First-principles data

## cubic potassium niobium oxide, uniaxial strain ε = -2.4% along [111]
PBE results
remark: doubtful: the result may have an error that comes from the set-up or the analysis
mean electron effective mass: 0.39 electron masses

## AlYLa2O6 (space group #123), pressure: 5 GPa
PBE results
lattice constant a: 4.098 Å
lattice constant c: 7.875 Å
density: 6.148 g/cm³
mean distance to the nearest neighbour: 2.106 Å
mean distance from the Y site to its 6 nearest neighbours: 2.090 Å

## Ag6AsPO8 (space group #195), pressure: 12 GPa
PBE+D3 results
remark: doubtful
density of states within about 0.4 eV of the Fermi level: 0.069 states/eV per atom

## ordered Ga0.5Al0.5As (space group #160), -2.4% equibiaxial strain in (0001)
PBEsol results
volume: 22.0 Å³ per atom

## AgTe2Se (space group #139), uniaxial strain ε = -3% along [001]
r2SCAN results
mean transverse strain: 1.019 %

## ScTaO4 (scandium tantalate) (space group #115)
HSE06 results
calculated band gap: 4.17 eV

## In3AsSb2 (space group #119)
PBEsol results
formation energy: -0.10 eV per atom

## Ni5Gd (space group #191), uniaxial strain ε = +1.5% along [11-20]
PBEsol results
mean transverse strain: -0.441 %